Q: What does r2SCAN+rVV10 with HSE06 band edges give for a substitutional tin impurity at the indium site (SnIn) in CuIn3P2Te2 (P-4m2) (defect at 1d (0, 0, 0.5), synthesis conditions under which it forms most readily)?
A: The E_form (E_F at midgap) is 0.60 eV.

Task: estimate the r2SCAN with HSE06 band edges result for O vacancy in SrBi2O6 (P-31m) (in equilibrium with the phases into which the crystal would decompose).
Answer: E_form (E_F at midgap) 1.15 eV